DFT results

r²SCAN gives BaPdRhGe2 in I-4m2 a density of states within about 0.4 eV of the Fermi level of 0.581 states/eV per atom.
HSE06 predicts that Se replacing Zn (SeZn) in monoclinic ZnMoO4 (1-in-4 replacement) has a lattice constant a of 4.690 Å, a lattice constant b of 6.040 Å, a lattice constant c of 4.960 Å, a mean distance from the doped site to its 6 nearest neighbours of 2.212 Å and a change in volume per atom of 6.170 %.
PET-OMat-S+D3(BJ) (machine-learned potential) gives W5S7Se3 in Cm a shear modulus (Hill average) of 37.77 GPa, a Young's modulus (Hill average) of 93.11 GPa and a Poisson's ratio (Hill average) of 0.232.
PBEsol predicts that the radium lutetium molybdenum oxide Ra2LuMoO6 in Fm-3m, cubic has a density of states within about 0.4 eV of the Fermi level of 0.371 states/eV per atom.
PBEsol predicts that a (11-20) slab of rubidium erbium oxide RbErO2 in R-3m, rhombohedral (6.9 Å thick layer) has a calculated band gap of 0.5 eV.
HSE06 gives the (010) surface of TaSiC2 in Cm (8.1 Å film) a density of states within about 0.2 eV of the Fermi level of 0.259 states/eV per atom.
PBEsol predicts that intermetallic LaYCu2 in P4/mmm, tetragonal has a density of states within about 0.4 eV of the Fermi level of 0.872 states/eV per atom.
WC gives intermetallic Ir2Rh in I4/mmm, tetragonal a density of states within about 0.2 eV of the Fermi level of 1.006 states/eV per atom and a mean Fermi velocity of 6.113 10⁵ m/s.